When thorium oxysulfide (P4/nmm) (for T = 300 K) is calculated with r²SCAN, the frequency below which phonons contribute 50% of κL is 60 cm⁻¹ and the frequency below which phonons contribute 90% of κL is 302 cm⁻¹.
When Mn5Si3-type Zr5Si3 (for T = 300 K) is calculated with r²SCAN, the frequency below which phonons contribute 50% of κL is 71 cm⁻¹ and the frequency below which phonons contribute 90% of κL is 197 cm⁻¹.